Relaxed structures from a DFT study of interstitial O near the interface of SiO2 on 4H-SiC(11-20)

They can include metastable forms and reference structures, such as a clean host or a free molecule. Learned potentials proposed many of the starting structures, and made any amorphous part.

A periodic cell (C160H8O115Si212, charge -1, net moment 1 μB), relaxed in HSE06:
495
Lattice="10.6618 10.0772 0 -10.6618 10.0772 0 0.455 0.5969 26.1351" pbc="T T T"
C -2.575 12.17 0.549
C 8.079 12.187 0.535
C -4.259 9.502 0.644
C 6.387 9.515 0.616
Si -7.87 10.22 0.626
Si 2.774 10.225 0.632
C -7.832 12.145 0.573
C 2.804 12.148 0.615
Si 4.566 5.182 0.733
C -6.125 7.072 0.672
C 4.538 7.069 0.671
Si -4.331 7.607 0.684
Si 6.33 7.613 0.671
Si -2.558 10.271 0.734
Si 8.087 10.291 0.725
Si 4.55 15.264 0.746
Si 1.024 2.628 0.755
C 0.928 4.523 0.786
C -4.343 4.592 0.839
Si -0.751 5.339 0.798
C -0.628 7.204 0.755
C -9.595 9.509 0.759
C 1.053 9.501 0.759
Si 1.005 12.713 0.805
Si -4.34 12.79 0.786
Si 6.31 12.799 0.787
C 0.922 14.609 0.811
C -4.333 14.66 0.836
Si -0.751 15.426 0.8
C -0.63 17.298 0.752
Si 1.156 7.661 0.9
Si 1.156 17.742 0.906
Si -1.651 2.721 2.135
Si 0.112 0.168 2.225
C 3.678 4.544 2.25
C -3.398 7.097 2.238
C 7.26 7.103 2.232
Si -1.623 7.762 2.245
C -6.997 9.612 2.203
C -1.657 9.648 2.246
C 3.658 9.61 2.205
C 8.997 9.657 2.238
Si -5.221 10.216 2.178
Si 0.114 10.244 2.235
Si 5.433 10.217 2.172
Si -6.97 12.736 2.184
Si 3.683 12.738 2.2
Si -1.652 12.796 2.151
Si -1.629 17.847 2.242
C 0.115 2.051 2.254
C -1.643 4.61 2.279
Si -3.421 5.216 2.322
Si 1.905 5.155 2.292
Si -6.952 7.709 2.257
Si 3.709 7.707 2.257
C -5.209 12.105 2.274
C 0.107 12.128 2.298
C 5.448 12.106 2.276
C 3.675 14.623 2.267
C -1.645 14.691 2.282
Si 1.903 15.237 2.306
Si -3.42 15.296 2.32
C 1.975 7.025 2.38
C 1.975 17.107 2.387
C -4.311 9.611 3.739
C 6.348 9.612 3.733
C -7.875 12.133 3.741
C -2.537 12.16 3.735
C 8.128 12.161 3.724
Si 1.006 2.675 3.789
C -4.318 4.566 3.825
C 1.012 4.556 3.822
Si -0.755 5.208 3.809
Si 4.573 5.195 3.787
C -6.054 7.096 3.781
C -0.749 7.109 3.791
C 4.606 7.095 3.782
Si -4.287 7.727 3.773
Si 1.032 7.715 3.828
Si 6.373 7.728 3.771
C -9.643 9.607 3.767
C 1.02 9.604 3.773
Si -7.869 10.241 3.751
Si 2.792 10.24 3.756
Si -2.541 10.268 3.77
Si 8.118 10.269 3.765
C 2.785 12.132 3.757
Si -4.318 12.755 3.792
Si 1.004 12.754 3.813
Si 6.344 12.754 3.789
C -4.319 14.645 3.824
C 1.01 14.636 3.835
Si -0.757 15.287 3.814
Si 4.573 15.272 3.793
C -0.753 17.189 3.789
Si 1.029 17.795 3.831
Si 0.13 0.167 5.308
C 0.126 2.057 5.324
Si -1.647 2.691 5.29
C -1.644 4.578 5.334
C 3.686 4.571 5.323
Si -3.419 5.206 5.338
Si 1.913 5.2 5.338
C -3.408 7.102 5.314
C 7.252 7.102 5.314
Si -6.964 7.723 5.309
Si -1.638 7.732 5.319
Si 3.699 7.721 5.313
C -6.976 9.613 5.294
C -1.65 9.623 5.309
C 3.686 9.61 5.298
C 9.011 9.623 5.303
Si -5.201 10.243 5.291
Si 0.13 10.243 5.315
Si 5.46 10.242 5.288
C -5.202 12.135 5.325
C 0.123 12.133 5.342
C 5.46 12.134 5.323
Si -6.98 12.758 5.292
Si -1.649 12.768 5.301
Si 3.682 12.758 5.298
C 3.685 14.649 5.326
C -1.647 14.655 5.339
Si -3.421 15.283 5.341
Si 1.911 15.279 5.345
Si -1.64 17.809 5.319
C 1.923 7.096 5.35
C 1.921 17.175 5.353
C -6.073 7.102 6.84
C 4.589 7.1 6.847
Si -4.3 7.729 6.843
Si 6.362 7.727 6.845
C -9.639 9.617 6.848
C -4.309 9.617 6.836
C 6.353 9.615 6.831
Si -7.862 10.246 6.837
Si 2.799 10.244 6.839
Si 8.129 10.25 6.84
Si -2.533 10.251 6.847
C -7.865 12.14 6.835
C -2.536 12.144 6.848
C 2.795 12.138 6.839
C 8.128 12.143 6.836
Si 1.02 2.686 6.859
C -4.306 4.576 6.866
C 1.026 4.574 6.87
Si -0.747 5.21 6.858
Si 4.582 5.206 6.857
C -0.743 7.107 6.853
Si 1.033 7.727 6.867
C 1.022 9.616 6.855
Si -4.312 12.764 6.86
Si 1.018 12.763 6.869
Si 6.351 12.764 6.854
C -4.307 14.653 6.872
C 1.023 14.652 6.876
Si -0.75 15.286 6.865
Si 4.582 15.284 6.853
C -0.745 17.183 6.854
Si 1.031 17.805 6.869
C 0.132 2.066 8.401
Si -1.643 2.692 8.378
C -1.634 4.58 8.386
C 3.697 4.577 8.394
Si -3.408 5.212 8.389
Si 1.923 5.208 8.399
C -3.403 7.107 8.375
C 1.927 7.104 8.393
C 7.256 7.105 8.381
Si -6.96 7.728 8.37
Si -1.631 7.733 8.384
Si 3.702 7.726 8.381
C -6.97 9.617 8.375
C -1.642 9.622 8.386
C 3.691 9.614 8.377
C 9.021 9.62 8.376
Si -5.195 10.249 8.379
Si 5.466 10.248 8.373
Si 0.134 10.252 8.394
C -5.198 12.143 8.398
C 0.13 12.145 8.41
C 5.463 12.142 8.391
Si -6.975 12.766 8.376
Si -1.645 12.769 8.393
Si 3.686 12.765 8.373
C -1.637 14.657 8.396
C 3.695 14.654 8.386
Si -3.411 15.288 8.398
Si 1.921 15.287 8.402
C 1.926 17.183 8.396
Si -1.632 17.808 8.386
Si 0.136 20.328 8.386
Si 1.022 2.691 9.944
C -4.292 4.582 9.922
C 1.039 4.578 9.934
Si -0.733 5.214 9.911
Si 4.594 5.209 9.931
C -6.058 7.104 9.888
C -0.729 7.11 9.911
C 4.599 7.102 9.911
Si -4.285 7.734 9.907
Si 1.041 7.735 9.92
Si 6.373 7.731 9.915
C -9.634 9.625 9.924
C -4.304 9.623 9.917
C 1.023 9.627 9.933
C 6.356 9.622 9.908
Si -7.857 10.248 9.916
Si 2.801 10.247 9.915
Si -2.528 10.254 9.926
Si 8.133 10.251 9.909
C -7.864 12.141 9.905
C -2.534 12.148 9.937
C 2.795 12.14 9.9
C 8.127 12.146 9.915
Si -4.309 12.769 9.941
Si 1.021 12.772 9.948
Si 6.353 12.77 9.928
C -4.294 14.657 9.936
C 1.037 14.66 9.94
Si -0.738 15.29 9.923
Si 4.595 15.288 9.913
C -0.731 17.185 9.918
Si 1.042 17.812 9.926
Si -1.648 2.696 11.448
C -1.613 4.584 11.437
Si -3.387 5.216 11.445
C -3.365 7.112 11.427
C 1.936 7.107 11.439
C 7.285 7.11 11.443
Si -6.941 7.724 11.415
Si -1.598 7.743 11.449
Si 3.712 7.719 11.446
C 3.694 9.61 11.45
C 9.026 9.625 11.438
Si 5.46 10.261 11.441
Si -6.979 12.764 11.438
Si 3.68 12.77 11.424
C 3.711 14.652 11.444
C 0.118 2.072 11.497
C 3.711 4.573 11.469
Si 1.941 5.209 11.468
C -6.963 9.611 11.452
C -1.637 9.632 11.462
Si -5.197 10.26 11.457
Si 0.137 10.267 11.479
C -5.201 12.151 11.484
C 0.123 12.167 11.506
C 5.455 12.153 11.47
Si -1.648 12.776 11.478
C -1.619 14.663 11.458
Si -3.396 15.291 11.465
Si 1.944 15.302 11.465
C 1.945 17.194 11.451
Si -1.603 17.817 11.455
Si 0.134 20.334 11.462
Si -0.688 5.232 12.947
C -5.986 7.056 12.875
C 4.644 7.072 12.947
Si -4.251 7.753 12.941
C -7.913 12.107 12.909
C 2.747 12.133 12.903
Si 1.023 2.701 13.046
C -4.258 4.587 12.994
C 1.085 4.579 13.016
Si 4.608 5.176 13.023
C -0.696 7.117 12.984
Si 1.069 7.755 12.988
Si 6.392 7.755 12.956
C -4.321 9.64 12.987
C 1.024 9.634 13.017
C 6.35 9.644 12.955
Si -7.881 10.232 12.986
Si -2.536 10.239 13.012
Si 8.117 10.239 12.967
Si 2.787 10.255 12.975
C -2.553 12.138 13.027
C 8.099 12.137 12.978
Si -4.312 12.771 13.04
Si 1.031 12.831 13.041
Si 6.344 12.782 13.021
C -4.272 14.66 13.018
C 1.096 14.722 13.032
Si -0.702 15.32 12.97
Si 4.624 15.26 12.975
C -0.697 17.202 12.995
Si 1.086 17.832 13.004
C 1.012 19.706 13
C 2.164 7.055 14.307
Si -1.667 2.748 14.421
Si -6.785 7.693 14.372
Si -7.064 12.648 14.431
Si 3.584 12.726 14.414
C -1.588 4.628 14.453
Si 2.025 5.244 14.536
Si -3.333 5.324 14.46
C -3.365 7.184 14.484
C 7.269 7.18 14.499
Si -1.601 7.718 14.521
Si 3.838 7.734 14.48
C -6.929 9.531 14.483
C -1.595 9.573 14.499
C 3.761 9.585 14.455
C 9.008 9.571 14.455
Si 5.5 10.248 14.522
Si 0.099 10.291 14.52
C 5.361 12.146 14.549
Si -1.66 12.837 14.486
C 3.757 14.62 14.542
C -1.616 14.714 14.484
Si -3.364 15.399 14.492
C 2.097 17.303 14.513
Si -1.63 17.794 14.519
Si 0.056 20.297 14.514
C 0.07 2.04 14.592
C 3.754 4.459 14.595
Si -5.193 10.22 14.572
C -5.275 12.111 14.561
C 0.087 12.185 14.562
Si 2.017 15.43 14.572
H -2.104 9.939 15.399
H 8.508 9.953 15.352
H -7.755 12.131 15.63
H 2.857 12.327 15.623
O -5.882 7.266 15.693
O -4.177 5.024 15.814
O 1.006 5.116 15.797
O -0.929 6.948 15.839
O 4.76 7.337 15.795
O -7.576 9.47 15.796
O -4.441 9.466 15.821
O 6.237 9.5 15.79
O 3.335 9.934 15.778
O 5.482 12.811 15.837
O -4.225 15.101 15.843
O 0.986 15.182 15.797
O -0.944 17.029 15.839
Si -0.604 5.347 15.886
O 0.73 9.83 15.934
O 8.449 12.457 15.934
O 0.416 12.598 15.928
O -5.138 12.756 15.854
Si 5.025 14.414 15.938
Si -0.62 15.423 15.908
O 0.592 19.541 15.857
O 0.327 2.467 15.976
Si -4.355 7.821 15.959
Si 6.316 7.859 15.974
O -2.099 12.431 16.035
Si -5.641 14.334 15.998
Si 1.811 18.477 15.969
Si 2.089 9.641 16.759
Si -0.996 2.85 16.925
Si -0.84 12.924 16.983
O -1.029 4.469 17.186
O -1.002 14.547 17.217
O 1.685 17.663 17.346
O -3.77 7.485 17.428
O 6.986 7.517 17.412
O 2.003 8.131 17.368
O 4.427 14.835 17.352
O 4.449 4.564 17.462
O 2.331 10.702 17.925
O -1.078 2.133 18.326
O -0.642 12.243 18.393
O 3.419 12.966 18.735
Si 4.436 14.201 18.835
Si -3.575 8.092 18.932
Si 7.219 8.099 18.922
Si 1.833 7.959 18.976
O -2.13 8.81 19.009
O 8.659 8.85 18.977
Si -5.966 14.263 19.009
Si 1.766 17.69 18.967
O -7.337 7.943 19.231
O 5.925 9.021 19.168
O -4.862 9.053 19.171
Si 2.944 11.502 19.186
O -6.467 12.76 19.235
O 5.961 13.821 19.201
O 0.519 8.801 19.362
O -4.407 14.34 19.386
O 0.648 18.763 19.446
O 3.267 8.436 19.538
O 1.641 6.476 19.59
O -7.08 10.358 19.706
O 4.27 10.794 19.784
O 1.52 16.3 19.767
Si -1.33 2.092 19.919
Si -6.307 8.977 19.892
O 3.921 15.282 19.896
O 3.861 5.179 19.951
Si -0.902 9.17 20.021
Si 4.575 9.245 20.016
Si -0.956 12.245 20.009
Si -0.783 19.243 20.015
O -3.589 7.008 20.12
O 7.244 7.044 20.135
O -2.498 12.733 20.143
O 1.807 2.175 20.192
O 1.765 11.568 20.248
Si -7.303 11.831 20.232
O 7.787 12.357 20.302
O -1.005 10.695 20.416
O 9.887 10.734 20.35
Si 6.714 13.528 20.605
O -0.481 3.224 20.695
Si 2.558 5.739 20.71
Si -3.578 13.766 20.664
Si 2.589 15.567 20.783
O 0.028 13.059 20.932
O -3.157 4.737 21.183
Si 1.018 3.09 21.261
O 1.688 4.554 21.368
O -1.004 8.387 21.421
O -6.097 8.604 21.445
O 2.083 14.217 21.428
O -2.87 14.988 21.422
O -1.031 18.57 21.445
Si -3.576 6.243 21.548
O 4.794 8.749 21.534
Si 1.634 12.62 21.525
Si -3.485 16.449 21.606
O -4.627 13.165 21.723
O 5.617 13.155 21.685
O -6.878 11.941 21.779
O 3.065 6.722 21.897
O 3.014 16.607 21.971
O 5.646 6.354 22.142
O 3.263 12.091 22.06
O -5.041 6.318 22.222
Si -6.299 7.311 22.395
Si 4.451 7.418 22.381
O 1.049 2.391 22.733
O -2.567 6.875 22.659
Si -5.584 12.293 22.658
Si 4.69 12.293 22.682
Si -1.748 8.263 22.833
O -2.626 17.151 22.774
Si -1.779 18.515 22.862
O 1.034 12.117 23.001
O -4.817 10.951 23.068
O 5.639 11.011 23.053
O -2.766 9.463 23.197
O 7.848 9.636 23.164
O -6.326 7.846 23.919
O 4.381 7.845 23.934
Si 6.982 10.787 23.914
O 7.921 12.116 23.947
O -0.668 3.694 24.048
O -0.606 8.214 23.996
Si -3.507 10.674 23.97
O -2.625 12.037 23.979
O -6.084 13.066 23.984
O -0.608 18.414 23.982
O 4.579 13.088 24.1
O -0.64 13.767 24.08
Si 0.848 3.139 24.15
Si 0.826 13.101 24.221
O 2.218 4.024 24.355
O 2.159 14.052 24.412
O -3.088 4.563 24.458
O -3.073 14.598 24.475
Si -2.079 3.273 24.75
Si -2.035 13.325 24.765
Si 3.651 3.669 25.104
Si 3.598 13.758 25.153
Si -6.728 8.325 25.39
Si 3.939 8.332 25.393
Si -0.391 8.947 25.414
O -4.213 10.437 25.438
O 6.406 10.472 25.423
Si -0.384 19.07 25.427
Si -2.902 5.776 25.533
O -3.221 7.396 25.494
O 7.44 7.386 25.495
O -6.815 9.962 25.494
O 3.835 9.965 25.502
Si -2.892 15.842 25.527
O 0.77 2.449 25.62
O 4.309 5.092 25.553
O 0.934 9.926 25.555
O -1.543 10.08 25.551
O 9.146 10.136 25.555
O 4.246 15.194 25.591
O 0.96 20.02 25.551
O -1.292 5.622 25.7
O 2.455 7.723 25.725
O 0.705 12.508 25.734
O -1.284 15.71 25.697
O 2.45 17.803 25.733
H -4.666 12.948 25.762
H 5.99 12.969 25.76
H 1.906 5.525 26.053
H 1.899 15.592 26.069

A periodic cell (C160H8O115Si212, charge -2), relaxed in HSE06:
495
Lattice="10.6618 10.0772 0 -10.6618 10.0772 0 0.455 0.5969 26.1351" pbc="T T T"
C -2.577 12.17 0.55
C 8.079 12.187 0.535
C -4.261 9.501 0.648
C 6.386 9.515 0.616
Si -7.871 10.219 0.626
Si 2.773 10.224 0.632
C -7.832 12.144 0.572
C 2.803 12.148 0.614
Si 4.565 5.182 0.735
C -6.126 7.072 0.671
C 4.538 7.069 0.672
Si -4.332 7.607 0.686
Si 6.329 7.613 0.672
Si -2.56 10.271 0.737
Si 8.087 10.29 0.725
Si 4.549 15.263 0.746
Si 1.023 2.627 0.755
C 0.927 4.522 0.785
C -4.344 4.592 0.838
Si -0.752 5.338 0.798
C -0.629 7.204 0.755
C -9.596 9.509 0.758
C 1.051 9.5 0.758
Si 1.003 12.712 0.804
Si -4.342 12.79 0.788
Si 6.309 12.799 0.787
C 0.921 14.608 0.81
C -4.334 14.66 0.836
Si -0.752 15.425 0.8
C -0.631 17.298 0.751
Si 1.155 7.66 0.899
Si 1.155 17.741 0.907
Si -1.651 2.721 2.136
Si 0.112 0.167 2.226
C 3.678 4.543 2.25
C -3.399 7.096 2.238
C 7.259 7.103 2.231
Si -1.624 7.761 2.246
C -6.998 9.612 2.203
C -1.657 9.648 2.247
C 3.657 9.61 2.204
C 8.996 9.657 2.237
Si -5.222 10.216 2.182
Si 0.113 10.243 2.235
Si 5.432 10.217 2.172
Si -6.971 12.736 2.185
Si 3.682 12.737 2.2
Si -1.653 12.796 2.152
Si -1.629 17.847 2.243
C 0.115 2.051 2.253
C -1.644 4.61 2.279
Si -3.422 5.215 2.323
Si 1.905 5.154 2.292
Si -6.953 7.709 2.258
Si 3.708 7.707 2.258
C -5.21 12.104 2.275
C 0.106 12.127 2.297
C 5.447 12.106 2.275
C 3.674 14.623 2.266
C -1.646 14.691 2.282
Si 1.902 15.236 2.307
Si -3.421 15.295 2.321
C 1.974 7.024 2.378
C 1.974 17.107 2.386
C -4.311 9.61 3.74
C 6.348 9.612 3.732
C -7.875 12.133 3.741
C -2.538 12.16 3.735
C 8.128 12.161 3.723
Si 1.006 2.675 3.791
C -4.319 4.566 3.824
C 1.012 4.556 3.82
Si -0.755 5.207 3.811
Si 4.572 5.194 3.789
C -6.055 7.096 3.78
C -0.75 7.108 3.79
C 4.606 7.094 3.78
Si -4.287 7.726 3.775
Si 1.032 7.714 3.828
Si 6.373 7.728 3.772
C -9.643 9.607 3.766
C 1.02 9.604 3.772
Si -7.87 10.241 3.752
Si 2.791 10.24 3.757
Si -2.541 10.267 3.773
Si 8.118 10.269 3.766
C 2.784 12.132 3.756
Si -4.318 12.754 3.794
Si 1.004 12.753 3.814
Si 6.344 12.753 3.79
C -4.319 14.645 3.824
C 1.009 14.636 3.833
Si -0.758 15.286 3.815
Si 4.572 15.272 3.794
C -0.753 17.189 3.788
Si 1.029 17.794 3.832
Si 0.13 0.167 5.31
C 0.126 2.056 5.324
Si -1.647 2.691 5.292
C -1.644 4.577 5.332
C 3.686 4.571 5.322
Si -3.419 5.205 5.34
Si 1.912 5.2 5.339
C -3.408 7.101 5.313
C 1.923 7.096 5.345
C 7.253 7.102 5.312
Si -6.964 7.723 5.311
Si -1.638 7.731 5.321
Si 3.699 7.72 5.314
C -6.976 9.612 5.294
C -1.651 9.623 5.308
C 3.686 9.61 5.296
C 9.011 9.623 5.301
Si -5.201 10.242 5.295
Si 0.13 10.243 5.317
Si 5.46 10.241 5.29
C -5.203 12.135 5.325
C 0.122 12.133 5.34
C 5.46 12.134 5.321
Si -6.981 12.759 5.295
Si -1.649 12.767 5.303
Si 3.681 12.757 5.3
C 3.685 14.648 5.325
C -1.647 14.655 5.338
Si -3.422 15.283 5.343
Si 1.911 15.279 5.346
Si -1.64 17.809 5.32
C 1.922 17.175 5.351
C -6.072 7.102 6.838
C 4.59 7.1 6.844
Si -4.299 7.728 6.845
Si 6.362 7.726 6.847
C -9.638 9.616 6.847
C -4.308 9.617 6.836
C 6.354 9.615 6.829
Si -7.861 10.247 6.84
Si 2.799 10.243 6.841
Si 8.13 10.249 6.841
C -7.865 12.14 6.835
C -2.537 12.144 6.847
C 2.795 12.138 6.837
C 8.128 12.143 6.834
Si 1.02 2.687 6.862
C -4.306 4.576 6.865
C 1.026 4.574 6.868
Si -0.747 5.21 6.86
Si 4.581 5.206 6.86
C -0.743 7.107 6.85
Si 1.034 7.727 6.866
C 1.022 9.616 6.852
Si -2.532 10.25 6.85
Si -4.313 12.764 6.863
Si 1.017 12.762 6.871
Si 6.351 12.763 6.856
C -4.307 14.653 6.871
C 1.024 14.651 6.875
Si -0.75 15.286 6.866
Si 4.582 15.283 6.854
C -0.744 17.183 6.852
Si 1.032 17.805 6.871
C 0.133 2.067 8.402
Si -1.641 2.692 8.38
C -1.633 4.58 8.384
C 3.697 4.578 8.394
Si -3.406 5.212 8.39
Si 1.922 5.21 8.403
C -3.403 7.107 8.373
C 1.928 7.105 8.382
C 7.258 7.105 8.377
Si -6.958 7.729 8.372
Si -1.628 7.732 8.387
Si 3.702 7.724 8.383
C -6.969 9.618 8.375
C -1.642 9.622 8.385
C 3.691 9.614 8.373
C 9.023 9.619 8.374
Si -5.193 10.25 8.383
Si 5.466 10.246 8.374
Si 0.136 10.251 8.397
C -5.198 12.143 8.399
C 0.129 12.145 8.407
C 5.463 12.141 8.389
Si -6.975 12.768 8.38
Si -1.645 12.768 8.396
Si 3.686 12.763 8.374
C -1.637 14.657 8.395
C 3.696 14.653 8.384
Si -3.412 15.288 8.401
Si 1.922 15.286 8.403
C 1.929 17.182 8.393
Si -1.63 17.807 8.387
Si 0.137 20.329 8.389
C -4.292 4.581 9.92
C 1.041 4.58 9.934
Si -0.73 5.215 9.913
Si 4.591 5.212 9.938
C -6.057 7.104 9.886
C -0.728 7.11 9.907
C 4.602 7.103 9.906
Si -4.282 7.733 9.91
Si 1.046 7.732 9.921
Si 6.374 7.729 9.916
C -9.631 9.625 9.922
C -4.302 9.623 9.918
C 1.024 9.627 9.928
C 6.359 9.621 9.904
Si 2.802 10.243 9.918
Si -7.855 10.252 9.919
Si -2.525 10.252 9.931
Si 8.134 10.25 9.91
C -7.863 12.143 9.907
C -2.534 12.147 9.936
C 2.795 12.139 9.897
C 8.128 12.145 9.912
Si -4.309 12.771 9.945
Si 1.021 12.768 9.95
Si 6.354 12.769 9.93
C -4.294 14.658 9.935
C 1.039 14.658 9.937
Si -0.736 15.288 9.925
Si 4.597 15.288 9.914
C -0.725 17.184 9.913
Si 1.045 17.812 9.926
Si 1.024 2.696 9.951
Si -1.644 2.698 11.448
C -1.614 4.583 11.434
Si -3.384 5.216 11.445
C -3.362 7.112 11.425
C 1.931 7.115 11.422
C 7.298 7.11 11.434
Si -6.938 7.725 11.416
C 3.695 9.609 11.444
C 9.03 9.625 11.434
Si 5.458 10.256 11.441
Si -6.981 12.773 11.444
Si 3.681 12.766 11.424
C 3.712 14.651 11.441
C 1.948 17.193 11.448
C 0.121 2.074 11.501
C 3.709 4.577 11.472
Si 1.938 5.226 11.481
Si -1.586 7.738 11.458
Si 3.708 7.711 11.454
C -6.962 9.613 11.453
C -1.635 9.629 11.462
Si -5.194 10.262 11.461
Si 0.145 10.257 11.488
C -5.202 12.152 11.485
C 0.123 12.163 11.502
C 5.456 12.152 11.466
Si -1.646 12.772 11.48
C -1.617 14.661 11.456
Si -3.396 15.292 11.468
Si 1.946 15.3 11.465
Si -1.599 17.816 11.452
Si 0.137 20.338 11.463
Si -0.682 5.234 12.948
C -5.982 7.055 12.873
C 4.67 7.079 12.934
Si -4.245 7.752 12.942
Si 6.393 7.751 12.948
C 6.355 9.643 12.948
C -7.914 12.114 12.913
C 2.748 12.13 12.897
C -4.259 4.585 12.992
C 1.082 4.588 13.019
Si 4.602 5.196 13.031
C -0.687 7.114 12.981
Si 1.119 7.723 13.043
C -9.647 9.628 12.998
C -4.319 9.64 12.989
C 1.029 9.626 13.016
Si -7.88 10.24 12.989
Si -2.529 10.233 13.017
Si 2.786 10.243 12.975
Si 8.116 10.237 12.963
C -2.554 12.135 13.027
C 8.099 12.134 12.972
Si -4.313 12.776 13.044
Si 1.033 12.824 13.038
Si 6.345 12.778 13.019
C -4.272 14.661 13.016
C 1.098 14.719 13.029
Si -0.699 15.317 12.968
Si 4.626 15.258 12.974
C -0.693 17.2 12.992
Si 1.089 17.831 13.001
Si 1.024 2.722 13.059
Si -1.67 2.746 14.416
C -1.594 4.619 14.448
C 2.12 7.095 14.381
Si -6.782 7.694 14.369
C 3.762 9.57 14.442
C 9.008 9.568 14.45
Si -7.071 12.676 14.436
Si 3.584 12.717 14.409
Si -3.329 5.321 14.458
C -3.359 7.183 14.483
C 7.273 7.178 14.493
Si -1.581 7.703 14.522
Si 3.772 7.696 14.457
C -6.928 9.532 14.482
C -1.587 9.563 14.502
Si 5.492 10.233 14.515
Si 0.112 10.276 14.523
C 5.361 12.139 14.544
Si -1.655 12.832 14.483
C 3.757 14.615 14.538
C -1.613 14.711 14.482
Si -3.363 15.399 14.489
C 2.101 17.301 14.509
Si -1.632 17.791 14.516
Si 0.054 20.296 14.508
C 0.065 2.034 14.597
C 3.753 4.478 14.598
Si 2.017 5.337 14.552
Si -5.194 10.227 14.573
C -5.282 12.118 14.565
C 0.09 12.179 14.557
Si 2.019 15.426 14.568
H 8.505 9.949 15.345
H -2.093 9.927 15.403
H -7.762 12.145 15.629
H 2.856 12.321 15.619
O -5.879 7.267 15.691
O -4.18 5.024 15.81
O 0.99 5.017 15.791
O 4.754 7.325 15.768
O -7.575 9.468 15.796
O -4.441 9.467 15.821
O 6.237 9.494 15.784
O 3.329 9.923 15.765
O 5.482 12.806 15.833
O -4.214 15.097 15.845
O 0.99 15.186 15.796
O -0.941 17.027 15.837
Si -0.596 5.323 15.885
O -0.945 6.92 15.851
O 8.431 12.445 15.923
O 0.42 12.607 15.92
O -5.141 12.764 15.857
Si 5.026 14.408 15.93
Si -0.618 15.421 15.903
O 0.591 19.535 15.851
O 0.307 2.413 15.999
Si -4.35 7.821 15.951
Si 6.294 7.849 15.957
O 0.715 9.858 15.962
O -2.095 12.428 16.034
Si -5.645 14.349 15.988
Si 1.811 18.474 15.962
Si 2.09 9.611 16.744
Si -1.018 2.832 16.922
Si -0.833 12.922 16.976
O -1.053 4.447 17.185
O -0.996 14.546 17.216
O 4.429 14.826 17.348
O 1.687 17.663 17.343
O -3.776 7.487 17.429
O 6.97 7.515 17.404
O 1.99 8.125 17.4
O 4.455 4.575 17.461
O 2.352 10.676 17.92
O -1.117 2.117 18.328
O -0.634 12.24 18.387
O 3.421 12.956 18.734
Si 4.436 14.191 18.828
Si -3.58 8.092 18.929
Si 7.206 8.093 18.908
Si 1.821 7.968 18.997
O -2.139 8.816 19.014
O 8.647 8.846 18.975
Si -5.973 14.272 19.004
Si 1.761 17.688 18.961
O -7.345 7.946 19.238
O 5.915 9.013 19.171
O -4.867 9.052 19.177
Si 2.944 11.488 19.174
O -6.463 12.764 19.234
O 5.96 13.813 19.202
O 0.512 8.816 19.39
O -4.419 14.358 19.4
O 0.638 18.756 19.442
O 1.62 6.487 19.619
O 3.254 8.434 19.574
O -7.081 10.362 19.713
O 4.269 10.792 19.798
O 1.519 16.297 19.763
Si -1.343 2.083 19.921
Si -6.312 8.979 19.894
O 3.921 15.277 19.888
O 3.842 5.176 19.951
Si -0.914 9.181 20.028
Si 4.57 9.242 20.026
Si -0.957 12.251 19.998
Si -0.793 19.238 20.009
O -3.591 7.007 20.12
O 7.24 7.043 20.131
O -2.495 12.754 20.123
O 1.807 2.18 20.192
O 1.766 11.566 20.241
Si -7.302 11.839 20.229
O 7.779 12.348 20.328
O -1.027 10.707 20.423
O 9.881 10.727 20.353
Si 6.707 13.524 20.61
O -0.487 3.215 20.691
Si 2.546 5.74 20.719
Si -3.577 13.774 20.661
Si 2.59 15.562 20.775
O 0.029 13.061 20.925
O -3.163 4.735 21.186
Si 1.011 3.089 21.259
O 1.677 4.554 21.38
O -1.021 8.398 21.429
O -6.104 8.605 21.449
O 2.087 14.212 21.425
O -2.866 14.991 21.427
O -1.034 18.564 21.443
Si -3.58 6.243 21.546
O 4.802 8.745 21.544
Si 1.632 12.615 21.517
Si -3.487 16.451 21.601
O -4.612 13.157 21.727
O 5.604 13.162 21.688
O -6.878 11.955 21.778
O 3.066 6.712 21.913
O 3.012 16.601 21.967
O 5.646 6.346 22.143
O 3.256 12.082 22.069
O -5.044 6.319 22.221
Si -6.304 7.309 22.393
Si 4.453 7.412 22.384
O 1.043 2.386 22.732
O -2.573 6.871 22.662
Si -5.583 12.298 22.657
Si 4.684 12.291 22.683
Si -1.759 8.262 22.839
O -2.634 17.155 22.775
Si -1.781 18.515 22.858
O 1.026 12.118 22.995
O -4.826 10.951 23.075
O 5.64 11.013 23.052
O -2.779 9.459 23.208
O 7.85 9.64 23.163
O -6.333 7.841 23.919
O 4.386 7.84 23.939
Si 6.982 10.788 23.913
O 7.921 12.117 23.948
O -0.669 3.696 24.05
O -0.614 8.213 23.999
Si -3.516 10.675 23.975
O -2.629 12.036 23.982
O -6.08 13.074 23.983
O -0.611 18.415 23.981
Si 0.847 3.137 24.148
O 4.577 13.084 24.103
O -0.643 13.766 24.081
Si 0.824 13.1 24.218
O 2.218 4.021 24.353
O 2.157 14.051 24.409
O -3.089 4.563 24.459
O -3.075 14.597 24.476
Si -2.079 3.274 24.751
Si -2.038 13.324 24.767
Si 3.65 3.67 25.104
Si 3.596 13.756 25.154
Si -6.73 8.322 25.39
Si 3.94 8.331 25.395
Si -0.394 8.947 25.416
O -4.218 10.442 25.444
O 6.407 10.472 25.422
Si -0.385 19.069 25.426
Si -2.903 5.777 25.534
O -3.222 7.397 25.494
O 7.439 7.386 25.495
O -6.817 9.96 25.493
O 3.834 9.964 25.502
Si -2.893 15.841 25.528
O 0.77 2.448 25.619
O 4.307 5.093 25.555
O 0.932 9.925 25.553
O -1.545 10.081 25.553
O 9.145 10.136 25.555
O 4.245 15.193 25.591
O 0.959 20.02 25.55
O -1.293 5.623 25.7
O 2.453 7.724 25.723
O 0.704 12.507 25.731
O -1.285 15.71 25.696
O 2.447 17.802 25.733
H -4.667 12.951 25.763
H 5.99 12.97 25.759
H 1.905 5.524 26.051
H 1.897 15.591 26.068
